Calculated properties

compound  space group  case  method  result
Nb$_{2}$WCo$_{9}$  R3m  neutral Co vacancy (VCo) (site 3 of 3), 36-atom supercell  r2SCAN+rVV10  density of states within about 0.4 eV of the Fermi level 0.852 states/eV per atom
SnGeSe$_{4}$  Pc  neutral native Ge interstitial (Ge$_\text{i}$), 36-atom simulation cell, with respect to the elemental phases  hybrid DFT (HSE06)  formation energy 1.2 eV